DFT results

formula & symmetry & system & method & remark & result \\
\hline
24R-SiC & R3m & Li substituting for Si (site 4 of 8), 3.12% Li & TM & doubtful: the moment doesn't fit the electron count, so bands are partly filled on this k-mesh & total spin moment per cell 1.88 μ_B; largest atomic spin magnetic moment 0.273 μ_B \\
orthorhombic YCrO₃ (001) & - & 10.4 Å film & PBEsol+U & not the ground state; doubtful: it includes the strain energy of another functional's geometry & surface energy σ 1.8 J/m^2 \\
Mo1 N2 Ti1 & P3̄m1 & phosphorus incorporated on the nitrogen sublattice (P(N)), 1 in 18 & DFT (PBEsol) & - & energy of substitution 3.1 eV \\
In1 S1 & R3̄m & 2D slab, 1 layer & rVV10 & - & E_vac − E_VBM 6.5 eV \\
Pd6CuGa & P4/mmm & neutral Cu-on-Pd antisite (site 1 of 2), 32-atom cell, from the pure elements & HSE06 hybrid DFT & doubtful: it includes the strain energy of another functional's geometry & defect formation enthalpy ΔHf -0.1 eV \\
As1 In4 P2 Sb1 & Pm & neutral antimony antisite on the indium site (Sb(In)) (site 7 of 8), 32-atom cell & B3LYP & doubtful & total spin moment per cell 0.500 μ_B; largest atomic spin magnetic moment 0.066 μ_B \\
Cs2 H2 S1 Se1 & P1 & - & HSE06 hybrid DFT & - & length of lattice vector a 4.981 angstrom; cell length b 5.535 angstrom; c 7.455 angstrom \\
O2 V1 (110) & Cmcm & 9.3 Å film & WC & - & DOS within ~0.2 eV of EF 0.538 states/eV per atom; spin polarisation near the Fermi level 100 %; largest atomic spin magnetic moment 1.355 μ_B \\
Al3 As1 Ga2 P4 & Imm2 & neutral arsenic antisite on the aluminum site (As(Al)) (site 2 of 3), 30-atom cell, from the pure elements & HSE06 hybrid DFT & doubtful: it includes the strain energy of another functional's geometry & defect formation enthalpy ΔHf 3.0 eV \\
MgCd5Te6 & P2 & Zn substituting for Cd (site 3 of 3), 1 in 10 & r2SCAN meta-GGA & - & length of lattice vector a 6.532 angstrom; cell length b 6.532 angstrom; c 10.22 angstrom; mean distance between the dopant and its 4 nearest neighbours 2.682 angstrom; per-atom volume change ΔV/V0 -1.683 % \\
ordered Sn₀.₇₅Ge₀.₂₅O₂ & Immm & - & HSE06 hybrid DFT & - & computed bandgap 3.0 eV \\
ordered GaTe₀.₃₇₅Se₀.₆₂₅ & Cm & - & PET-OMAD-S+D3(BJ) (machine-learned potential) & - & Voigt–Reuss–Hill shear modulus 21.63 GPa; isotropic Young's modulus in the Voigt–Reuss–Hill (VRH) scheme 54.18 GPa; ν_VRH 0.253 \\